Simulation summary

compound  space group  theory  result
trigonal barium yttrium rhodium oxide Ba3YRh2O9  P-3m1, no. 164  r2SCAN  average QTAIM charge of Ba 1.59 e; average QTAIM charge of Y 2.17 e; average QTAIM charge of Rh 1.72 e; average QTAIM charge of O -1.15 e
orthorhombic intermetallic TiTaZn  Cmme, no. 67  r2SCAN  average QTAIM charge of Ti 0.87 e; average QTAIM charge of Ta -0.39 e; average QTAIM charge of Zn -0.47 e